Task: estimate the HSE06 result for a complex of substitutional zirconium on the hafnium site and the oxygen vacancy in HfO₂ (space group Pca2₁, orthorhombic) (charge -1, spin 1/2, on the O site with 4 Hf at a mean 2.18 Å, about C1 symmetry, nucleus: O with 3 Hf at 2.02 to 2.17 Å, 5.48 Å from the atom with the most spin) (remark: the electron may be partly the host's own).
Answer: smallest-magnitude principal value of the ¹⁷O hyperfine tensor -5.85 MHz, ¹⁷O principal hyperfine coupling constant (middle by magnitude) -5.85 MHz, ¹⁷O HFC principal value Aii (greatest in magnitude) -8.40 MHz and A_iso^core(¹⁷O) 0.51 MHz

Task: estimate the HSE06 result for Ca on Y's site next to Si on Y's site in cubic Y2O3 (space group Ia-3) (charge -1, spin 1/2, on the Y site with 6 O at a mean 2.28 Å and the Y site with 6 O at a mean 2.28 Å, about C1 symmetry, nucleus: O with 4 Y at 2.21 to 2.30 Å, 4.18 Å from the atom with the most spin) (remark: this charge is never the stable one).
Answer: smallest-magnitude principal value of the ¹⁷O hyperfine tensor -11.4 MHz, ¹⁷O principal hyperfine coupling constant (middle by magnitude) -11.8 MHz, ¹⁷O HFC principal value Aii (greatest in magnitude) -19.6 MHz and A_iso^core(¹⁷O) 1.59 MHz

Q: What does HSE06 give for a complex of substitutional aluminum on the zirconium site and substitutional gallium on the hafnium site in ordered Hf₀.₅Zr₀.₅O₂ (space group Pc, monoclinic) (polar orthorhombic phase, Hf and Zr in alternate (001) planes, charge -1, spin 1/2, about C1 symmetry, nucleus: O with 1 Al at 1.95 Å and 1 Zr at 2.42 Å, with the most spin) (remark: this charge is never the stable one)?
A: The smallest-magnitude principal value of the ¹⁷O hyperfine tensor is 76.8 MHz, the ¹⁷O principal hyperfine coupling constant (middle by magnitude) is 77.4 MHz, the ¹⁷O HFC principal value Aii (greatest in magnitude) is -311 MHz and the A_iso^core(¹⁷O) is 111 MHz.

Q: What does HSE06 give for substitutional tungsten on the zirconium site in monoclinic ZrO₂ (space group P2₁/c, monoclinic) (charge 0, spin 1, about C1 symmetry, nucleus: O with 1 W at 2.15 Å and 3 Zr at 2.16 to 2.27 Å, 2.15 Å from the atom with the most spin)?
A: The smallest-magnitude principal value of the ¹⁷O hyperfine tensor is 0.65 MHz, the ¹⁷O principal hyperfine coupling constant (middle by magnitude) is -3.45 MHz, the ¹⁷O HFC principal value Aii (greatest in magnitude) is 5.03 MHz and the A_iso^core(¹⁷O) is 1.43 MHz.

Task: estimate the HSE06 result for Ga on Al's site next to interstitial O in α-Al2O3 (space group R-3c) (charge -1, spin 1/2, about C1 symmetry, nucleus: O with 3 Al at 1.85 to 2.05 Å and 1 O at 1.86 Å, part of the defect, 1.86 Å from the atom with the most spin) (remark: this charge is never the stable one).
Answer: smallest-magnitude principal value of the ¹⁷O hyperfine tensor 9.98 MHz, ¹⁷O principal hyperfine coupling constant (middle by magnitude) 10.4 MHz, ¹⁷O HFC principal value Aii (greatest in magnitude) -227 MHz and A_iso^core(¹⁷O) 66.7 MHz

Task: estimate the HSE06 result for Ga on Ti's site next to a vacancy of O in rutile TiO2 (space group P42/mnm) (charge +2, spin 1/2, about C1 symmetry, nucleus: O with 2 Ti at 1.91 to 2.00 Å and 1 Ga at 1.96 Å, 2.67 Å from the atom with the most spin).
Answer: smallest-magnitude principal value of the ¹⁷O hyperfine tensor 0.02 MHz, ¹⁷O principal hyperfine coupling constant (middle by magnitude) 0.37 MHz, ¹⁷O HFC principal value Aii (greatest in magnitude) -12.7 MHz and A_iso^core(¹⁷O) 3.29 MHz